[hybrid DFT (HSE06)] an N dangling bond (backed by three Ga) with S in place of the N near the interface of Al2O3 on GaN(0001), 1.3 Å into the GaN from interface 2, the N face, (000-1), of GaN against Al2O3 (remark: one site in one model): nearest-neighbor distance of the S atom, to Ga, charge state 0 = 2.247 angstrom, intrinsic atomic orbital charge, S atom, q = 0 = -0.16 e